DFT results

Compound, Symmetry, System, Theory, Result
CoGe4, P3121, -, SevenNet-0 (machine-learned potential), Hill shear modulus 21.10 GPa; isotropic Young's modulus in the Voigt–Reuss–Hill (VRH) scheme 58.72 GPa; elastic constant C11 112.8 GPa; elastic constant C12 72.44 GPa; elastic constant C13 79.19 GPa; elastic constant C33 130.6 GPa
rhombohedral Cd2Zn3Ga3, R32, -, PET-OMAD-S (machine-learned potential), Hill shear modulus 7.66 GPa; isotropic Young's modulus in the Voigt–Reuss–Hill (VRH) scheme 22.09 GPa; elastic constant C11 73.01 GPa; elastic constant C12 55.89 GPa; elastic constant C13 60.11 GPa; elastic constant C33 68.83 GPa
PtNi4, Immm, -, EAM (force field), Hill shear modulus 71.15 GPa; isotropic Young's modulus in the Voigt–Reuss–Hill (VRH) scheme 190.2 GPa; VRH Poisson's ratio 0.337; isotropic aggregate VP 4.802 km s⁻¹; S-wave velocity of the polycrystalline material 2.382 km s⁻¹; Debye temperature derived from elastic moduli 353.8 K
orthorhombic Hf2FeSi, Amm2, -, MACE-MPA-0 (machine-learned potential), Hill shear modulus 64.72 GPa; isotropic Young's modulus in the Voigt–Reuss–Hill (VRH) scheme 168.4 GPa; ΔE (vs. Cmcm phase) -13.54 meV/atom; VRH Poisson's ratio 0.301; isotropic aggregate VP 4.548 km s⁻¹; S-wave velocity of the polycrystalline material 2.425 km s⁻¹
tetragonal InGaBi2, P-4m2, -, SevenNet-l3i5 (machine-learned potential), Hill shear modulus 9.78 GPa; isotropic Young's modulus in the Voigt–Reuss–Hill (VRH) scheme 27.02 GPa; elastic constant C11 55.55 GPa; elastic constant C12 26.81 GPa; elastic constant C13 32.40 GPa; elastic constant C33 47.42 GPa
trigonal TiSnS2Se2, P-3m1, -, rev-vdW-DF2, Hill shear modulus 19.41 GPa; isotropic Young's modulus in the Voigt–Reuss–Hill (VRH) scheme 49.23 GPa; elastic constant C11 112.5 GPa; elastic constant C12 28.67 GPa; elastic constant C13 13.88 GPa; elastic constant C33 35.13 GPa
CuNi2AuIn2, Cmmm, -, PET-OMat-S (machine-learned potential), Hill shear modulus 32.65 GPa; isotropic Young's modulus in the Voigt–Reuss–Hill (VRH) scheme 87.86 GPa; VRH Poisson's ratio 0.345; isotropic aggregate VP 3.816 km s⁻¹; S-wave velocity of the polycrystalline material 1.854 km s⁻¹; Debye temperature derived from elastic moduli 238.0 K
tetragonal Sr2MgAl7, P-4m2, -, MACE-MPA-0 (machine-learned potential), Hill shear modulus 29.31 GPa; isotropic Young's modulus in the Voigt–Reuss–Hill (VRH) scheme 73.78 GPa; elastic constant C11 83.02 GPa; elastic constant C12 27.40 GPa; elastic constant C13 36.38 GPa; elastic constant C33 94.74 GPa
rhombohedral Sc4Ni3In, R-3m, lattice parameters set to Sc4Pd3In values, PET-OMat-S (machine-learned potential), Hill shear modulus 21.96 GPa; isotropic Young's modulus in the Voigt–Reuss–Hill (VRH) scheme 59.05 GPa; elastic constant C11 95.47 GPa; elastic constant C12 56.44 GPa; elastic constant C13 41.37 GPa; elastic constant C33 100.0 GPa
rhombohedral VCoSi, R-3m, -, PBEsol, Hill shear modulus 86.21 GPa; isotropic Young's modulus in the Voigt–Reuss–Hill (VRH) scheme 225.3 GPa; elastic constant C11 292.8 GPa; elastic constant C12 148.0 GPa; elastic constant C13 142.8 GPa
BaBi2O4, R-3m, -, MACE-MPA-0+D3(BJ) (machine-learned potential), Hill shear modulus 13.30 GPa; isotropic Young's modulus in the Voigt–Reuss–Hill (VRH) scheme 37.05 GPa; elastic constant C11 96.99 GPa; elastic constant C12 75.22 GPa; elastic constant C13 28.60 GPa; elastic constant C33 80.20 GPa
orthorhombic V3CAs, Cmcm, -, PET-OMAD-S (machine-learned potential), Hill shear modulus 89.87 GPa; isotropic Young's modulus in the Voigt–Reuss–Hill (VRH) scheme 233.2 GPa; VRH Poisson's ratio 0.297; isotropic aggregate VP 6.778 km s⁻¹; S-wave velocity of the polycrystalline material 3.639 km s⁻¹; Debye temperature derived from elastic moduli 532.4 K
Sc4AlN5, I4/m, -, MACE-MPA-0 (machine-learned potential), Hill shear modulus 150.4 GPa; isotropic Young's modulus in the Voigt–Reuss–Hill (VRH) scheme 365.6 GPa; elastic constant C11 405.4 GPa; elastic constant C12 121.8 GPa; elastic constant C13 122.8 GPa; elastic constant C33 380.1 GPa
orthorhombic BaAuAl, Pnma, -, MACE-MPA-0 (machine-learned potential), Hill shear modulus 14.33 GPa; isotropic Young's modulus in the Voigt–Reuss–Hill (VRH) scheme 36.90 GPa; VRH Poisson's ratio 0.287; isotropic aggregate VP 2.665 km s⁻¹; S-wave velocity of the polycrystalline material 1.456 km s⁻¹; Debye temperature derived from elastic moduli 156.3 K
K2AgCoCl6, P-3m1, -, PET-OMat-S (machine-learned potential), Hill shear modulus 4.30 GPa; isotropic Young's modulus in the Voigt–Reuss–Hill (VRH) scheme 11.48 GPa; elastic constant C11 21.54 GPa; elastic constant C12 8.41 GPa; elastic constant C13 3.10 GPa; elastic constant C33 32.46 GPa
tetragonal Mo2CrPdN, P4/mmm, -, MACE-MPA-0 (machine-learned potential), Hill shear modulus 83.72 GPa; isotropic Young's modulus in the Voigt–Reuss–Hill (VRH) scheme 225.2 GPa; elastic constant C11 478.8 GPa; elastic constant C12 152.0 GPa; elastic constant C13 159.5 GPa; elastic constant C33 315.3 GPa
triclinic Zr6RuSe, P-1, -, MACE-MPA-0 (machine-learned potential), Hill shear modulus 29.70 GPa; isotropic Young's modulus in the Voigt–Reuss–Hill (VRH) scheme 81.53 GPa; VRH Poisson's ratio 0.373; isotropic aggregate VP 4.572 km s⁻¹; S-wave velocity of the polycrystalline material 2.060 km s⁻¹; Debye temperature derived from elastic moduli 248.5 K
tetragonal Nb7Pt, I4/mmm, -, MACE-MPA-0 (machine-learned potential), Hill shear modulus 50.29 GPa; isotropic Young's modulus in the Voigt–Reuss–Hill (VRH) scheme 140.0 GPa; elastic constant C11 280.9 GPa; elastic constant C12 204.0 GPa; elastic constant C13 165.6 GPa; elastic constant C33 315.6 GPa
tetragonal MgHg2ZnTe4, P-4m2, -, PET-MAD-S 1.6+D3(BJ) (machine-learned potential), Hill shear modulus 14.86 GPa; isotropic Young's modulus in the Voigt–Reuss–Hill (VRH) scheme 39.95 GPa; elastic constant C11 66.34 GPa; elastic constant C12 23.87 GPa; elastic constant C13 37.10 GPa; elastic constant C33 55.84 GPa
orthorhombic ScSeCl, Pmmn, lattice parameters set to ScSCl values, PET-OMAD-S+D3(BJ) (machine-learned potential), Hill shear modulus 27.08 GPa; isotropic Young's modulus in the Voigt–Reuss–Hill (VRH) scheme 69.95 GPa; VRH Poisson's ratio 0.291
trigonal Mo4IrRhAl6, P-3m1, -, PET-OMAD-S (machine-learned potential), Hill shear modulus 125.8 GPa; isotropic Young's modulus in the Voigt–Reuss–Hill (VRH) scheme 311.3 GPa; elastic constant C11 372.1 GPa; elastic constant C12 77.29 GPa; elastic constant C13 126.0 GPa; elastic constant C33 382.4 GPa
monoclinic Ta5Au, C2/m, -, PET-OMAD-S (machine-learned potential), Hill shear modulus 57.57 GPa; isotropic Young's modulus in the Voigt–Reuss–Hill (VRH) scheme 157.1 GPa; VRH Poisson's ratio 0.364; isotropic aggregate VP 3.937 km s⁻¹; S-wave velocity of the polycrystalline material 1.818 km s⁻¹; Debye temperature derived from elastic moduli 234.8 K
tetragonal AlPd6Te, P4/mmm, lattice parameters set to ScPd6Te values, PET-OMat-S (machine-learned potential), Hill shear modulus 24.52 GPa; isotropic Young's modulus in the Voigt–Reuss–Hill (VRH) scheme 69.00 GPa; elastic constant C11 142.3 GPa; elastic constant C12 116.3 GPa; elastic constant C13 110.2 GPa; elastic constant C33 153.2 GPa
monoclinic PdTa2Ge2, C2/m, -, MACE-MPA-0 (machine-learned potential), Hill shear modulus 36.78 GPa; isotropic Young's modulus in the Voigt–Reuss–Hill (VRH) scheme 103.5 GPa; VRH Poisson's ratio 0.407; isotropic aggregate VP 4.332 km s⁻¹; S-wave velocity of the polycrystalline material 1.716 km s⁻¹; Debye temperature derived from elastic moduli 228.2 K